We ran HISS on In_Hf near the a-HfO2/a-InGaZn4O7 interface (distance to interface 1 = 0.7 Å, in a-HfO2, O coordination number 5) (remark: one site in one model; shallow levels aren't counted) and found that its stable charge state at the VBM of amorphous InGaZn4O7 is 1 e and its stable charge q with the Fermi energy at the amorphous InGaZn4O7 conduction-band edge is -1 e. When V_O near the a-Al2O3/a-InGaZn4O7 interface (within non-crystalline InGaZn4O7, 1.0 Å from interface no. 1) is calculated with HISS (remark: one site in one model; shallow levels aren't counted; a lower structure may be missing), the stable charge state at the VBM of amorphous InGaZn4O7 is 2 e and the stable charge q with the Fermi energy at the amorphous InGaZn4O7 conduction-band edge is 0.00 e.